* amorphous In-Ga-Zn oxide (In:Ga:Zn = 3:1:1), O atom (bonded to 2 In and 2 Ga at 1.86 to 2.31 Å), defect-free, quenched sample 4: HSE06 on r2SCAN geometries (remark: such values missed their lab check; a learned potential made the glass) quadrupole coupling C_Q of ¹⁷O -2.51 MHz
* gas-phase reaction [Sn(OMe)2]2 → 2 Sn(OMe)2: a collision-limit estimate on ωB97M(2)//PBE0-D3(BJ) (remark: not checked against measurements) log10 of an upper bound on the high-pressure rate constant in s⁻¹ (200 °C) 1.0, log10 of an upper bound on the high-pressure rate constant in s⁻¹ (300 °C) 4.2, log10 of an upper bound on the high-pressure rate constant in s⁻¹ (400 °C) 6.5
* low-density amorphous InGaZnO4 (5.53 g/cm³), O vacancy holding one H (charge 0; as H on metal; the missing O was bonded to 1 In, 2 Ga and 1 Zn; nearest metals Ga at 1.8 Å, In at 2.5 Å, Ga at 2.6 Å, Zn at 2.6 Å and Zn at 3.3 Å): LAK on r2SCAN geometries (remark: not checked against measurements; a learned potential made the glass; it may ionize in a larger cell; this form is never the stable one in HSE06) standard deviation of the whole ESR pattern from In, Ga and H hyperfine splittings 476.9 mT, standard deviation of the whole ESR pattern from In, Ga and H hyperfine splittings (without the nucleus that adds most) 8.2 mT, participation ratio of the spin (as a share of a cell of about 170 atoms) 0.033
* first transition state in the aqueous cleavage of the Si-O bond of Si(CH3)2(CH2OC(O)(C(CH3)(=CH2)))-OCH2CH3 by acid hydrolysis with H3O⁺, 3 further explicit waters, etchant at 1 mol/L, associative path; at this point: Si-O forms and H transfer: ωB97M-V/SMD//B3LYP-D4 Si-O Wiberg bond order (bond to the leaving group) 0.49, intrinsic atomic orbital charge on the central Si 1.50 e, intrinsic atomic orbital charge on the leaving O -0.57 e, Si-O Wiberg bond order (forming bond) 0.15